Calculated properties

At the r2SCAN+rVV10 level, orthorhombic La₄SbTe₃ in Cmmm, No. 65 shows a real part of the dielectric function at 633 nm of 4.3 and an imaginary part of the dielectric function at 633 nm of 4.0.

According to r²SCAN, tetragonal PdPt₁₅Zn₄ in P4/mmm, No. 123 has a real part of the dielectric function at 633 nm of -14 and an imaginary part of the dielectric function at 633 nm of 22.

At the r2SCAN+rVV10 level, tetragonal SrSnP in P4/nmm, No. 129 shows a real part of the dielectric function at 633 nm of 7.2 and an imaginary part of the dielectric function at 633 nm of 9.6.

According to r²SCAN, monoclinic Ca₃Al₃P in P2₁/m, No. 11 has a real part of the dielectric function at 633 nm of 11 and an imaginary part of the dielectric function at 633 nm of 20.

At the r²SCAN level, tetragonal LaMgCu₂Al in I4̄m2, No. 119 shows a real part of the dielectric function at 633 nm of -7.0 and an imaginary part of the dielectric function at 633 nm of 17.

At the r²SCAN level, Y2Mg3Au2 in C2/m shows a real part of the dielectric function at 633 nm of -9.6 and an imaginary part of the dielectric function at 633 nm of 15.

At the r²SCAN level, tetragonal Ni₄Pd₅Ag in P4/mmm, No. 123 shows a real part of the dielectric function at 633 nm of -14 and an imaginary part of the dielectric function at 633 nm of 18.

According to r²SCAN, orthorhombic Sc₃Hf in Imm2, No. 44 has a real part of the dielectric function at 633 nm of 3.5 and an imaginary part of the dielectric function at 633 nm of 22.